When Sc3Hf2N4 (R-3m) (-1% uniaxial strain along [0001]) is calculated with r²SCAN, the lattice constant a is 3.203 Å, the unit cell dimension c is 38.98 Å, the ρ_calc is 7.881 g cm⁻³, the ⟨dNN⟩ is 2.238 Å, the min. Sc–1NN distance is 2.221 Å and the d_max from Sc to its first coordination shell is 2.258 Å.